monoclinic RbTlIn2ICl3 [Pm] / HSE / transverse acoustic velocity vT in polycrystalline form 0.878 km/s / Debye temperature from elastic constants 86.59 K
BeAg2SiS4 [I-4], Ge substituting for Si, 1 in 5 / DFT-LDA / computed widest band gap in the vicinity of the Fermi level 1.740 eV / computed gap between the highest occupied and lowest unoccupied levels 1.740 eV
IrAg2CuAl4 [P3m1], (11-20) surface, 10.5 Å film / r²SCAN (remark: doubtful: the cells may differ in a second way, such as a distortion that only some of them made, so their differences needn't come from the stated change) / surface energy 1.38 J m⁻²
monoclinic TaW2MoGe8 [Pm], neutral v_Ge defect (site 2 of 8), 24-atom supercell, referenced to the pure elements / GGA-PBEsol / E_form 2.04 eV
rhombohedral Sr2RhGa [R3m], (11-20)-oriented surface, 8.6 Å slab / r²SCAN / mean distance to the closest neighbouring atom 2.727 Å / film thickness (nucleus to nucleus) 6.572 Å / shortest nearest-neighbor distance 2.376 Å
hexagonal Ta3Se4 [P6_3/m] / r²SCAN / density of states within about 0.4 eV of the Fermi energy 0.367 states/eV per atom
monoclinic Pb4SeTe3 [Pm], Sn_Pb defect (site 3 of 4), substitution level 1/16 / r²SCAN+SOC / substitution energy E_sub 0.34 eV
trigonal Hf2Sn2S5Se3 [P3m1], Al_Sn defect (next to 3 S and 3 Se), substitution level 1/6 / HSE06+D3(BJ) / computed widest band gap in the vicinity of the Fermi level 1.136 eV / computed gap between the highest occupied and lowest unoccupied levels 0.000 eV